crystal & space group & case & theory & remark & result \\
\hline
Cl/Ge(100)-(2×1) with Cl-Ge-Ge-Cl dimers & - & etch step (*Ge)2(*GeCl)GeCl + Br2(g) → (*Ge)2GeBrCl + *GeBrCl (Br2 breaking the Ge-Ge dimer bond), periodic slab with a lateral area of 1.28 nm² & HSE06-D3(BJ)//r2SCAN+rVV10 & not checked against measurements & binding energy of the reactant to the surface (negative if bound) -0.26 eV; product energy relative to the separated reactants -0.98 eV \\
gas-phase reaction NbF5(PMe3) → NbF5 + PMe3 & - & - & ωB97M-V//PBE0-D3(BJ) & not checked against measurements & ΔH$_{diss}$(298 K) of the bond 107.7 kJ mol⁻¹; Gibbs free energy change of the reaction at 298 K and 1 bar 66 kJ mol⁻¹; Gibbs free energy change of the reaction at 500 K and 1 bar 35 kJ mol⁻¹; Gibbs free energy change of the reaction at 700 K and 1 bar 5 kJ mol⁻¹ \\
an N vacancy near the interface of amorphous Al2O3 on amorphous Si3N4 & - & 0.2 Å into the amorphous Si3N4 from interface 2, at a site bonded to 2 Al + 2 Si & HISS & one site in one model; a metastable level in HSE06; the defect moves or rebonds away from this site; includes a wider rearrangement of the stack; the same calculation in HSE06 missed its lab check & E(+2/+1) − E$_V$, with E$_V$ of amorphous Si$_3$N$_4$ 1.53 eV \\
polar o-HfO$_2$ with 18.8% of the cations replaced by Cr and 4.69% of the O sites left vacant as compensation & - & fully relaxed, single Hf$_{26}$Cr$_6$O$_{61}$ SQS & LDA & - & mean strain-clamped static permittivity, electronic plus ionic 21.5; static dielectric tensor component ε$_{11}$ at fixed strain, with 1 along the long axis a 19.7; ε$_{22}$^S (static) 22.6; clamped static relative permittivity along the polar axis c 22.1 \\
α-cristobalite SiO$_2$(101) with 4.9 × 10¹⁴ F atoms per cm² & - & reaction Si* + F* + SiH4(g) → SiH* + SiH3F(g) at a top Si atom (originally bonded to 3 O and 1 F), lateral cell area of 1.63 nm² & RPBE//r2SCAN+rVV10 & not checked against measurements & ligand uptake energy (negative = exothermic) 0.19 eV \\
Ta at the Σ5 (210)[001] symmetric tilt grain boundary in fcc Cu & - & substituting for Cu, 1.17 solute atoms per nm² & r2SCAN & - & nearest-neighbor Ta-Cu distance (shortest) 2.65 Å; Bader charge on the tantalum solute 1.24 e; expansion normal to the boundary relative to the clean boundary 0.09 Å \\
polar o-HfO$_2$ with 18.8% of the cations replaced by Fe and 4.69% of the O sites left vacant as compensation & - & fully relaxed, one Hf$_{26}$Fe$_6$O$_{61}$ SQS, uniform shift-across (SA) switching path through Pbcm, O passing through the cation planes & PBEsol & the same calculation in r2SCAN+rVV10 missed its lab check; an electronic state is unsure; real films switch at far lower fields & intrinsic coercive field for forward switching, from the steepest slope of the energy path 19.0 MV/cm; E$_c$ (intrinsic, max. path slope, backward) 22.6 MV/cm \\
gaseous Mn(CF3)(CO)5 & - & - & PBE0-D3(BJ) & - & shortest centre–ligand Mn–C bond length 1.826 Å; d$_{max}$(Mn-C), center to ligand 2.085 Å; central Mn atomic charge from intrinsic atomic orbitals 0.44 e; net atomic charge of the central manganese atom by Bader partitioning 1.01 e \\
amorphous In-Ga-Zn-O (In:Ga:Zn = 2:3:1) & - & Ga atom (neighbours O at 1.85, 1.88 and 1.91 Å; nearest metal Ga at 3.00 Å; 2.28 Å from the defect) with the most spin in its sphere at an O vacancy holding one H (charge 0; as H on metal; the missing O was bonded to 1 In, 1 Ga and 1 Zn; nearest metals In at 1.9 Å, Zn at 2.1 Å, Ga at 2.3 Å, In at 3.3 Å and In at 3.4 Å) & r2SCAN & a learned potential made the glass; it may ionize in a larger cell; this form is never the stable one in HSE06 & s-like net spin within the atom's PAW radius 0.172 electrons; n$_p$↑ − n$_p$↓ within the atomic PAW sphere 0.134 electrons; d contribution to the atomic spin moment inside the PAW sphere -0.002 electrons \\
gas-phase reaction Ir(allyl)(CO)3 → Ir(CO)3 + allyl & - & - & r2SCAN-D4//PBE0-D3(BJ) & not checked against measurements & ΔH$_{diss}$(298 K) of the bond 245.6 kJ mol⁻¹ \\
the reaction SiF2N(CH3)2* → SiFN(CH3)2* + F* on Si-terminated Mo3Si(110) & - & - & rev-vdW-DF2 & this method missed its lab check & transition-state energy relative to the adsorbed reactant 0.74 eV \\
β-Ga2O3 & C2/m & N on O's site next to N on O's site, charge -1, spin 1/2, on the O site with 3 Ga at a mean 1.87 Å and the O site with 3 Ga at a mean 1.87 Å, about C2h symmetry, nucleus: N with 3 Ga at 1.85 to 1.90 Å, part of the defect and with the most spin, mean of 2 alike & r2SCAN on HSE06 geometries & this charge is never the stable one & ¹⁴N quadrupole coupling constant e²qQ/h 0.71 MHz; Voronoi spin population of the atom 0.479 electrons \\
the third transition state in the aqueous cleavage of the Si-Si bond of SiH(GeH3)2-SiH3 (a cluster model of SiGe) by HF2⁻ & - & 3 further explicit waters, etchant at 1 mol/L, associative path; at this point: 2 H transfers & ωB97M-V/SMD//B3LYP-D4 & - & net atomic charge of the silicon centre from intrinsic atomic orbitals 0.79 e; q$_{IAO}$(leaving Si) -0.18 e \\
cyclo[CH$_2$CH$_2$CHCHCH]* on Mo(110) & - & - & RPBE//rev-vdW-DF2 & the same calculation in rev-vdW-DF2 missed its lab check & formation energy ΔE$_f$ with respect to gaseous CH$_4$ and H$_2$ 5.26 eV \\
a-In-Ga-O (cation ratio In:Ga = 3:1) & - & O atom (bonded to 3 In; 3.88 Å from the defect) at an O vacancy (charge 0; the missing O was bonded to 4 In; nearest metals In at 1.8 Å, In at 2.2 Å, In at 2.3 Å, In at 2.4 Å and Ga at 3.6 Å) & LAK on r2SCAN geometries & such values missed their lab check; a learned potential made the glass; the sign means little, as η is near 1 & ¹⁷O quadrupolar coupling constant C_Q -3.50 MHz \\
monoclinic (P21/c) ZrO2 with Sc on 3.12% of the cation sites and F on 1.56% of the anion sites & - & stress-free, one quasi-random Zr31ScO63F cell & PBEsol & not checked against measurements & shortest pseudocubic lattice parameter 5.130 Å; middle pseudocubic lattice parameter 5.205 Å; longest pseudocubic lattice parameter 5.298 Å \\
Si & - & interstitial tungsten atom, charge +1, spin 1/2, about C3v symmetry, nucleus: Si with 4 Si at 2.35 to 2.36 Å, 6.09 Å from the atom with the most spin, mean of 6 alike & DD-PBE0 on HSE06 geometries & sensitive to the k-mesh; the isotropic part lacks core polarization & isotropic hyperfine constant a(²⁹Si) -4.16 MHz; axial spin-dipolar term b of the ²⁹Si A-tensor (A∥ = a$_{iso}$ + 2b) -0.62 MHz \\
Co(CO)3(NO) adsorbed on Si-terminated CoSi2(111) precovered with 2.7 Co per nm² & - & 1.12 nm² cell & optB88-vdW//rev-vdW-DF2 & the same calculation in rev-vdW-DF2 missed its lab check on clean surfaces; an adsorbed state may be short-lived; it may split as it lands & E$_{ad}$ (negative = bound) -1.97 eV \\
Sc5Si3 & P63/mcm & r2SCAN structure & HSE06 & - & product of bulk resistivity and electron mean free path for current along a, with constant mean free path 35.7 ×10⁻¹⁶ Ω m²; (ρ₀λ)_c, constant mean free path 28.9 ×10⁻¹⁶ Ω m²; ρλ product (constant mean free path, from the direction-averaged conductivity) 33.1 ×10⁻¹⁶ Ω m² \\
5-atom silver cluster on the (110) surface of tantalum & - & most stable configuration found, no reaction with the surface & r2SCAN+rVV10 & this method missed its lab check & per-atom dissociation energy of the supported cluster into isolated adatoms 0.03 eV; energy cost of splitting off one atom as an isolated adatom 0.04 eV; ΔE per atom relative to bulk metal -0.31 eV; mean adsorption energy per atom relative to free atoms (positive = exothermic) 3.49 eV; fragmentation energy into adsorbed clusters of 3 and 2 atoms 0.08 eV \\
InGaZnO$_4$ with an amorphous structure & - & Ga atom (bonded to 4 O; 3.92 Å from the defect) at an O vacancy (charge +2; the missing O was bonded to 2 In and 1 Zn; nearest metals In at 2.2 Å, Ga at 2.4 Å, Zn at 2.7 Å, Ga at 3.0 Å and In at 3.0 Å) & LAK on r2SCAN geometries & such values missed their lab check; a learned potential made the glass; the sign means little, as η is near 1 & C_Q(⁷¹Ga) -8.8 MHz \\
rutile TiO2 with 2 Ga for Ti and 1 O vacancy in 8 formula units & - & lowest arrangement found, (110) film clamped to the lattice of IrO2, space group P1, the ideal rutile cell's axes a ≤ b, single domain at 0 K and fixed strain & r2SCAN+rVV10 with PBEsol's Born charges and ε∞ & this method missed its lab check; for one orientation of the dopants; the cell is polar, so this may be a frozen ferroelectric's response; undoped rutile TiO2 comes out much too soft & ⟨ε$_s$⟩ 80.0; zero-frequency dielectric constant for E ⊥ film plane 77.4; total (electronic + ionic) dielectric constant along a 54.4; static relative permittivity along the b axis 74.4; c-axis static κ 111 \\
an isolated pair of neutral N and Au atoms & - & lowest electronic state found, the interaction energy over the bare nuclei's repulsion & scalar-relativistic r2SCAN & not checked against measurements & screening function Φ(R = 0.2 Å) 0.218; screening function Φ(R = 0.25 Å) 0.168; screening function Φ(R = 0.3 Å) 0.132; screening function Φ(R = 0.35 Å) 0.103; screening function Φ(R = 0.4 Å) 0.0819; screening function Φ(R = 0.45 Å) 0.0661 \\
amorphous AlOF model & - & ligand transfer F* + BCl3 → Cl* + BFCl2, which hands Cl to a top Al atom (originally bonded to 4 F and 2 O), lateral cell area of 1.39 nm² & HSE06-D3(BJ)//r2SCAN+rVV10 & r2SCAN+rVV10 missed its lab check on barriers; a lower path may exist; much of the barrier may be the way back from a partly reacted state; one site of one small amorphous model; the barrier may be largely the molecule's release from another site; the starting site has a lower form & activation energy E$_a$, referenced to the adsorbed state 0.50 eV; transition-state energy vs. reactants at infinite separation -0.11 eV; reverse activation energy from the adsorbed products 0.83 eV; overall energy barrier, desorption included (largest energy rise from any state to any later state) 0.60 eV \\